Computed values

Compound & Symmetry & System & Functional & Remark & Result \\
\hline
ordered LiBr$_{0.5}$I$_{0.5}$ & P4/mmm & - & PBEsol+D3 & - & stiffness matrix element C33 64.78 GPa; stiffness matrix element C44 18.47 GPa; Poisson's ratio from the Hill-averaged bulk and shear moduli 0.218; longitudinal wave speed c$_L$ in a polycrystal 3.735 km s⁻¹; S-wave velocity of the polycrystalline material 2.242 km s⁻¹; Debye temperature from elastic constants 262.5 K \\
Sc5GaN6 & P4/mmm & on the lattice of Sc5InN6 & DFT (LDA) & doubtful: the gap is so narrow that the bands may be crossed or inverted & calculated band gap 0.08 eV \\